DFT results

With ωB97X-D3(BJ), we obtain for the product complex of the gas-phase ligand exchange IrF6 + SiH3N(CH3)2 → Ir(N(CH3)2)F5 + SiH3F (quartet) an Ir-F bond length (bond that breaks during the reaction) of 3.72 Å, a Mayer bond order (MBO) of the Ir–F bond cleaved during the reaction of 0.00, a Si-N bond length (bond that breaks during the reaction) of 4.12 Å, a Mayer bond order (MBO) of the Si–N bond cleaved during the reaction of 0.00, an Ir–N separation for the bond created by the reaction of 1.99 Å and a Mayer bond order of the Ir–N bond formed in the reaction of 0.76. Calculations on the reaction [C2H3O2]* + MoCl5 → Cl* + [C2H3O2]MoCl4* at a full inhibitor layer of acetic acid (bound by AcOH + OH* → C2H3O2* + H2O; 3.9 per nm²), less one molecule per cell, on a-Ta<sub>2</sub>O<sub>5</sub> (4.7 OH/nm²) (1.27 nm² cell) with rev-vdW-DF2//r2SCAN+rVV10 (remark: not checked against measurements; a higher saddle may lie on the way; an unconfirmed saddle; one patch of a glass that a learned potential made; other bonds change too; the slab has a lower form) yield an E<sub>TS</sub> relative to the separated reactants of -0.92 eV and a reaction barrier from the adsorbed state of 0.49 eV. Calculations on gaseous TiCl(OH)2 (name: chlorodihydroxotitanium) with ωB97M-V//ωB97X-D3(BJ) (remark: not checked against measurements; a ground state's spin is unsure) yield an electron affinity (adiabatic) of 0.67 eV and a vertical detachment energy of the anion of 1.25 eV. Calculations on Ru(C6H6)(chd) adsorbed on Ru(0001) (chd: 1,3-cyclohexadiene) with detailed balance with unit sticking on rev-vdW-DF2 (remark: this method missed its lab check on binding energies) yield a base-10 logarithm of the desorption rate constant in s⁻¹ at 200 °C of -1.1, a base-10 logarithm of the desorption rate constant in s⁻¹ at 300 °C of 2.1 and a base-10 logarithm of the desorption rate constant in s⁻¹ at 400 °C of 4.3.